With vdW-DF-cx, we obtain for a neutral nitrogen interstitial in monoclinic tantalum niobium titanium carbide Ta3NbTi2C6 (#6) (24-atom cell, μi = μi(pure element)) (remark: doubtful: it includes the strain energy of another functional's geometry) an E_form of 3.22 eV. With PBE, we obtain for a neutral nickel self-interstitial in hexagonal intermetallic BaFeNiAl9 (#187) (24-atom cell, μi = μi(pure element)) (remark: doubtful: it includes the strain energy of another functional's geometry) an E_form of 0.57 eV.